clean (0001) surface of ruthenium, surface Ru atom (bonded to 9 Ru, and to Cl of the adsorbate; level with the adsorbate-free surface's top heavy atom; one of 6 alike) beside intact adsorbed TiCl4, adsorbed at a surface density of 0.99 × 10¹⁴ per cm² by RPBE ΔSCF on r2SCAN+rVV10 geometries (remark: its lab check passed, but had no case like this) => core-level Ru 3d5/2 binding energy (from the Fermi level, calibrated to one measured line) 279.69 eV, core-level Ru 3d5/2 binding-energy shift (relative to the substrate's own line) -0.31 eV